Simulation summary

Within PBE+D3(BJ), beta-indium monoselenide [P6_3/mmc] (+1% biaxial strain in the (0001) plane) is found to have a lowest ω_opt(Γ) (< 0 if imaginary) of 17.81 cm⁻¹.
Within PET-OMAD-S (machine-learned potential), CoNiAl2 [P4/mmm] (at 6 GPa) is found to have a lowest ω_opt(Γ) (< 0 if imaginary) of 194.1 cm⁻¹.
EuCdSTe [R3m] was studied in PET-OMat-S (machine-learned potential), where its lowest ω_opt(Γ) (< 0 if imaginary) equals 44.80 cm⁻¹.
Within SevenNet-l3i5 (machine-learned potential), ordered Ba0.5Ca0.5WS3 [P4/mmm] is found to have a lowest ω_opt(Γ) (< 0 if imaginary) of -87.92 cm⁻¹.
Al4Sb3Bi [P-4m2] was studied in GGA-PBE, where its lowest ω_opt(Γ) (< 0 if imaginary) equals 43.09 cm⁻¹.
Within GFN1-xTB (tight binding), WMoS2Se2 [Pm] is found to have a lowest ω_opt(Γ) (< 0 if imaginary) of 102.7 cm⁻¹.
CdCa3 [Fm-3m] was studied in GGA-PBE, where its lowest ω_opt(Γ) (< 0 if imaginary) equals 57.38 cm⁻¹.
As3Sb [Pm] (at 0.5 GPa) was studied in PET-OMAD-S+D3(BJ) (machine-learned potential), where its lowest ω_opt(Γ) (< 0 if imaginary) equals 75.16 cm⁻¹.
In2AlSb3 [Imm2] was studied in GGA-PBE, where its lowest ω_opt(Γ) (< 0 if imaginary) equals 41.11 cm⁻¹.
Within EAM (force field), Au3Co2 [R-3m] is found to have a lowest ω_opt(Γ) (< 0 if imaginary) of 40.29 cm⁻¹.
Within DFT-LDA, PbMg2P2 [P-4m2] is found to have a lowest ω_opt(Γ) (< 0 if imaginary) of 74.78 cm⁻¹.
Within SevenNet-0 (machine-learned potential), SrCaHf2O6 [Amm2] is found to have a lowest ω_opt(Γ) (< 0 if imaginary) of 60.76 cm⁻¹.
Pt3Pd3Si2 [Pmmm] was studied in PET-OMat-S (machine-learned potential), where its lowest ω_opt(Γ) (< 0 if imaginary) equals -98.29 cm⁻¹.
Within PET-OMat-S (machine-learned potential), Pt5Pd3 [I4/mmm] is found to have a lowest ω_opt(Γ) (< 0 if imaginary) of 85.66 cm⁻¹.
Al2InSb3 [P3m1] (at 3 GPa) was studied in GGA-PBEsol, where its lowest ω_opt(Γ) (< 0 if imaginary) equals 28.72 cm⁻¹.
indium gallium zinc oxide (ZnInGaO4) [R3m] was studied in SevenNet-l3i5+D3(BJ) (machine-learned potential), where its lowest ω_opt(Γ) (< 0 if imaginary) equals 83.81 cm⁻¹.